Calculated properties

Q: What does PET-OMat-S (machine-learned potential) give for orthorhombic AgGaSTe in I212121, no. 24?
A: The formation energy per atom is -0.37 eV/atom.

Q: What does rev-vdW-DF2 give for substitutional indium on the antimony site (InSb) in rhombohedral PdPt2Sb2 in R-3m, no. 166 (1 in 14)?
A: The DOS near EF (about ±0.4 eV) is 0.405 states/eV per atom.

Q: What does DFT (LDA) give for MnRh2Ga in Fm-3m?
A: The net magnetic moment μ is 1.02 μB per atom.

Q: What does r2SCAN+D4 give for Cs2Br2ClF3 in P3m1 (remark: doubtful: it includes the strain energy of another functional's geometry)?
A: The formation energy per atom is -1.79 eV/atom.

Task: estimate the PET-OMAD-S (machine-learned potential) result for Ca3PClI2 in P4/mmm.
Answer: elastic tensor component C44 15.93 GPa, highest phonon frequency at q = 0 for the cell used in the calculation 242.9 cm⁻¹, ν (Hill average) 0.238, polycrystalline longitudinal sound velocity 4.453 km s⁻¹, transverse sound velocity vt of the polycrystalline aggregate 2.612 km s⁻¹ and θD from elastic constants 276.9 K

Q: What does LDA (VWN) give for SrCuSb in P63/mmc?
A: The DOS near EF (about ±0.4 eV) is 0.247 states/eV per atom.

Task: estimate the DFT-r2SCAN result for orthorhombic TiMoSi(001) in Pnma, no. 62 (4.0 Å film).
Answer: DOS near EF (about ±0.2 eV) 0.818 states/eV per atom

Task: estimate the DFT-HSE06 result for tetragonal Sc4CoNi3(110) in P4/mmm, no. 123 (11.0 Å film) (remark: doubtful).
Answer: workfunction 3.76 eV

Q: What does DFT-HSE06 give for triclinic In4Ga2P3Sb3 in P1, no. 1?
A: The DOS near EF (about ±0.4 eV) is 0.032 states/eV per atom.

Q: What does DFT-PBEsol give for a neutral missing iridium atom (VIr) in tetragonal Mg2IrSi2 in P4/mbm, no. 127 (40-atom cell)?
A: The DOS near EF (about ±0.4 eV) is 0.215 states/eV per atom.

Task: estimate the PET-OMat-S (machine-learned potential) result for Ti5RhPd4 in P4/mmm.
Answer: elastic tensor component C44 66.34 GPa, ν (Hill average) 0.354, polycrystalline longitudinal sound velocity 5.128 km s⁻¹, transverse sound velocity vt of the polycrystalline aggregate 2.438 km s⁻¹ and θD from elastic constants 327.2 K

Task: estimate the DFT (LDA) result for orthorhombic CaTi2N3(010) in Immm, no. 71 (8.3 Å film) (remark: doubtful: it includes the strain energy of another functional's geometry).
Answer: surface energy per unit area 1.56 J/m2

Q: What does DFT-PBEsol give for orthorhombic CoPt6Ni5(010) in Cmmm, no. 65 (5.7 Å film)?
A: The theoretical electronic band gap is 0.00 eV.

Q: What does HISS+SOC give for the (100) surface of Mg2ZnSSe2 in Cmc21 (6.2 Å film)?
A: The ionization potential (IP) is 6.72 eV.

Q: What does DFT-HSE06 give for tetragonal ordered W1.5Mo0.5Cr(101) in P4/mmm, no. 123 (5.8 Å film)?
A: The DOS near EF (about ±0.2 eV) is 0.497 states/eV per atom, the spin polarisation in the vicinity of the Fermi level is 11.33 % and the highest spin magnetic moment among all atomic sites is 3.709 μ_B.

Task: estimate the DFT-r2SCAN result for tetragonal Ca5Pd4Ag(101) in P4/mmm, no. 123 (13.7 Å film).
Answer: surface energy per unit area 1.18 J/m2